* a 3-atom Al cluster on Si(111), with one H on each top Si atom, unreacted with the surface: rev-vdW-DF2 (remark: the same calculation in r2SCAN+rVV10 missed its lab check; rests on an intact structure that is metastable against reacting with the surface; the flat form may be barely stable, or a saddle; the flat form isn't level) energy of the heaped or upright form less the flat-lying form 0.08 eV
* cluster of 5 Au atoms on a 1L h-BN sheet, adsorbed without reacting with the surface: r²SCAN+rVV10 (remark: this method missed its lab check) energy of the heaped or upright form less the flat-lying form 0.09 eV